First-principles data

According to r²SCAN, C2EuKO6 (No. 15) has a magnetic moment at the Eu site of 6.02 μB.
At the r²SCAN level, the actinium uranium neptunium nitride Ac2UNpN6 (No. 225) shows a magnetic moment at the U site of -0.09 μB, a magnetic moment at the Np site of 1.11 μB and a magnetic moment at the N site of -0.04 μB.